At the GGA-PBEsol level, the band of the antisymmetric Si-O stretch of O bonded to two Si (mixed with the rock of CH3 bonded to N; one mode per cell) at the reacting site after the step O-H* + SiMe3(NMe2) → O-SiMe2(NMe2)* + CH4 on SiO2 (amorphous, surface OH: 4.1 nm⁻²) (1.5 nm² surface cell) (remark: one small patch, and a learned potential made the glass; the product may have lower forms) shows a mean length of the stretching bonds of 1.630 Å.

At the r2SCAN+rVV10 level, the band of the antisymmetric N-C stretch of CH3 bonded to N (mixed with the skeletal bend at Si bonded to N and three Si; rock of CH3 bonded to N; one mode per cell) at the reacting site after the step SiMe3(NMe2) → SiMe3* + NMe2* on bare buckled-dimer Si(100)-p(2×2) surface (1.2 nm² surface cell) (remark: the product may have lower forms) shows a mean length of the stretching bonds of 1.451 Å, a Cartesian force constant between the bond's two atoms (along the bond) of 20.6 eV/Å² and a share of the named motion in the band of 60 %.